Task: estimate the r²SCAN+D3(BJ) result for a 2D sheet of CdTeMoO6 [P-421m] (1 layer).
Answer: average nearest-neighbor distance 1.863 Å, vertical height h between the lowest and highest atoms 7.805 Å and cell parameter a 5.259 Å

Task: estimate the DFT-PBEsol result for Fe2YSi2 (100) [I4/mmm] (9.8 Å film) (remark: doubtful).
Answer: average nearest-neighbor distance 2.388 Å, height difference between the highest and lowest nuclei in the film 7.923 Å and minimum nearest-neighbour distance 2.204 Å

Q: What does PBE+D3(BJ) give for a 2D sheet of Zn2PBr [P3m1] (1 layer)?
A: The average nearest-neighbor distance is 2.369 Å, the vertical height h between the lowest and highest atoms is 3.687 Å and the cell parameter a is 3.976 Å.

Q: What does DFT-PBE give for CoFeTaSc (110) [P4mm] (6.5 Å film)?
A: The average nearest-neighbor distance is 2.554 Å, the height difference between the highest and lowest nuclei in the film is 4.745 Å and the minimum nearest-neighbour distance is 2.438 Å.

Task: estimate the DFT-PBE result for the (11-20) surface of Sc2In [P63/mmc] (7.6 Å film).
Answer: average nearest-neighbor distance 3.004 Å, height difference between the highest and lowest nuclei in the film 5.248 Å and minimum nearest-neighbour distance 2.911 Å

Task: estimate the DFT-PBEsol result for ordered Mg0.8Zn0.2O (010) [Immm] (8.4 Å film).
Answer: average nearest-neighbor distance 2.097 Å, height difference between the highest and lowest nuclei in the film 6.454 Å and minimum nearest-neighbour distance 2.075 Å

Q: What does DFT-PBE give for trigonal tellurium (0001) (4.0 Å film)?
A: The average nearest-neighbor distance is 2.600 Å, the height difference between the highest and lowest nuclei in the film is 1.394 Å and the minimum nearest-neighbour distance is 2.600 Å.

Task: estimate the DFT-PBEsol result for iron(II) fluoride (001) [P42/mnm] (7.1 Å film) (remark: not the ground state).
Answer: average nearest-neighbor distance 1.936 Å, height difference between the highest and lowest nuclei in the film 5.473 Å and minimum nearest-neighbour distance 1.895 Å

Q: What does DFT-PBE give for a film with its surfaces parallel to the (0001) planes of germania (about 10 Å thick, with Se for the outermost O)?
A: The average nearest-neighbor distance is 1.943 Å, the vertical height h between the lowest and highest atoms is 10.21 Å and the nearest-neighbour distance from a substitution site to the rest of the slab is 2.461 Å.

Q: What does DFT-r2SCAN give for CuPt-type In0.5Ga0.5P (11-20) (10.0 Å film)?
A: The average nearest-neighbor distance is 2.391 Å, the height difference between the highest and lowest nuclei in the film is 8.712 Å and the minimum nearest-neighbour distance is 2.319 Å.

Task: estimate the DFT-PBEsol result for Mn3As2 (010) [C2/m] (6.9 Å film).
Answer: average nearest-neighbor distance 2.388 Å, height difference between the highest and lowest nuclei in the film 5.625 Å and minimum nearest-neighbour distance 2.355 Å

Task: estimate the DFT-PBE result for ZnHg2SSe2 (010) [Cm] (6.3 Å film).
Answer: average nearest-neighbor distance 2.453 Å, height difference between the highest and lowest nuclei in the film 4.724 Å and minimum nearest-neighbour distance 2.276 Å